Q: What does r²SCAN with HSE06 band edges give for an O self-interstitial in trirutile O<sub>6</sub>Ta<sub>2</sub>Zn?
A: The charge-state transition level (0/2−) referenced to the VBM is 2.46 eV and the charge-state transition level (0/2−) under the CBM is 2.00 eV.

Q: What does DD-RSH-CAM give for Se on P's site in LaSiP3 [P21/c] (site 4e at 0.32 0.71 0.74) (remark: further charges may be stable)?
A: The charge-state transition level (+/0) referenced to the VBM is 1.19 eV and the donor ionization energy (+/0) is 0.02 eV.

Task: estimate the HSE06 result for the As<sub>2</sub>FeInO<sub>8</sub> (110) surface [I-4m2] (top layer 2 O, then FeAs, from the bulk band edges).
Answer: IP 9.7 eV

Q: What does r2SCAN give for a random solid solution of Zn<sub>x</sub>Pt<sub>1−x</sub>O (x = 0.938) [P6<sub>3</sub>mc] (remark: The cell didn't keep the structure that is given, since its atoms moved up to 1.2 Å from their sites, so its values are those of a distorted form)?
A: The volume per atom is 12 A^3/atom.